compound, case, functional, remark, shortest adsorbate-to-substrate H–Mo bond distance [Å]
atomic H adsorbed on Mo(321) precovered with 14.4 NH per nm², 1.11 nm² cell, rev-vdW-DF2, the search may have missed a lower arrangement of the layer, 1.87